DFT results

| formula | space group | case | theory | remark | result |
|---|---|---|---|---|---|
| MgZnZr | P4/nmm | - | r2SCAN+D3(BJ)-ATM | - | electronic density of states near the Fermi level (within about 0.2 eV) 0.513 states/eV per atom |
| BiIn | P4/nmm | -2.4% (100) biaxial strain | PBEsol | doubtful | electronic density of states near the Fermi level (within about 0.2 eV) 0.326 states/eV per atom; mean magnitude of the group velocity on the Fermi surface 6.473 10⁵ m/s; energy relative to the unstrained structure 5.555 meV/atom |
| As4Bi5Te | Immm | - | rSCAN | - | electronic density of states near the Fermi level (within about 0.2 eV) 0.357 states/eV per atom |
| Ag4Pd2Ti | C2/m | at p = 10 GPa | WC | - | electronic density of states near the Fermi level (within about 0.2 eV) 0.463 states/eV per atom |